DFT results

Calculations on a (110)-oriented surface of tetragonal Fe₂O₅ in I422 with r²SCAN+U (remark: may be polar) yield a surface energy per unit area of 0.55 J/m^2. Calculations on orthorhombic H₂K₂OZn in Cmcm with GW (G0W0 from HSE06) yield a calculated band gap of 5.39 eV. With r²SCAN+U+rVV10, we obtain for orthorhombic Fe₆GaIn₄MnO₁₈ in Pnnm (remark: the magnetic order is undecided) a net magnetic moment μ of 0.00 Bohr magnetons per atom. Calculations on MoRh6Pd in P-6m2 with r2SCAN yield a density of 12.13 g cm⁻³, a decomposition energy ΔE_d (compound minus competing phases) of 84 meV atom⁻¹, a cohesive energy of 5.36 eV atom⁻¹ and an electronic DOS g(E_F) of 1.42 per eV per atom. Calculations on orthorhombic Bi₂Cs₃In in Ibam with r²SCAN+rVV10 yield a bulk elastic modulus of 11 GPa. Calculations on MnGe in P213 with PBEsol yield a ΔH_f of -0.14 eV atom⁻¹. With r²SCAN+rVV10, we obtain for monoclinic AgSbTe in P2/c a density of 6.48 g cm⁻³, a decomposition energy ΔE_d (compound minus competing phases) of 71 meV atom⁻¹, a cohesive energy of 2.83 eV atom⁻¹ and an electronic DOS g(E_F) of 0.00 per eV per atom. With r²SCAN+rVV10, we obtain for monoclinic Ag₃Cl₆Ru in P2₁/c a maximum local magnetic moment of 0.69 μB, a net magnetization of 0.00 T and an energy change from FM to the most stable non-FM ordering of -4 meV per magnetic atom.